Computed values

According to r²SCAN+rVV10, GdHg23Cd8PS31 [Cm] (remark: the magnetic order is undecided) has a total magnetic moment per atom of 0.11 μ_B/atom.
At the r2SCAN meta-GGA level, Li6Nb2O7 [P-1] shows a total magnetic moment per atom of 0.00 μ_B/atom.
At the r2SCAN meta-GGA level, CsHfReN4 [R-3m] shows a shear modulus of elasticity of 19 GPa and a Young's modulus of 48 GPa.
At the DFT (PBEsol) level, a (310) slab of HfRe [Pm-3m] shows a γ_surf of 3.04 J/m^2.
At the r2SCAN meta-GGA level, NaLi2VSi4O12 [P21] shows a crystallographic density Dx of 2.93 g/cm^3, a formation energy ΔEcp relative to the most competing phases of 9 meV per atom and an energy of cohesion of 5.88 eV per atom.
According to r2SCAN meta-GGA, a neutral vacant nitrogen site (Va_{N}) in Hf11Nb5N16 [Cm] (N-rich growth conditions) has a defect formation energy of 2.58 eV.
At the r2SCAN meta-GGA level, ScTiNiSi2 [C2/m] shows an average energy of a set of vacancies of 2.26 eV.
According to r²SCAN+U+rVV10, TiO(NO3)2 [C2/c] has a bulk modulus of 11 GPa.
According to r2SCAN meta-GGA, Sc11ThN12 [P4/mmm] has a specific surface energy of the easiest face in its most favourable termination of 0.52 J/m^2.
According to r2SCAN meta-GGA, ordered NiGe0.5Si1.5 [P4/nmm] has a shear modulus of elasticity of 50 GPa and a Young's modulus of 136 GPa.
At the r²SCAN+rVV10 level, Sr2MgO2Br2 [I4/mmm] shows an E_f of -2.77 eV per atom.
At the r2SCAN meta-GGA level, phenacite-type Li2MoO4 shows a crystallographic density Dx of 3.07 g/cm^3, a formation energy ΔEcp relative to the most competing phases of -61 meV per atom and an energy of cohesion of 5.20 eV per atom. Measurements on it find a density of 3.03 g/cm³ (single crystal).